DFT results

LiScIrAl (F-43m, cubic) | r2SCAN | density: 7.32 g/cm³ | energy above competing phases: 28 meV/atom | cohesive energy: 4.85 eV/atom | states at Fermi level: 0.63 per eV per atom